Simulation summary

formula, system, method, remark, Gibbs free energy change from the separated reactants to the product complex at 25 °C [kJ mol⁻¹]
the aqueous cleavage of the Hf-O bond of Hf(OH)3-OHf(OH)3 (a cluster model of HfO2) by HF2⁻, "4 further explicit waters, etchant at 1 mol/L, a path on which the metal first binds the new group", ωB97M-V/C-PCM//B3LYP-D4, "this method missed its lab check; includes the metal's uptake of water; the metal may hold too few waters; forms with a further bridge, which can be much lower, were left out", -237.2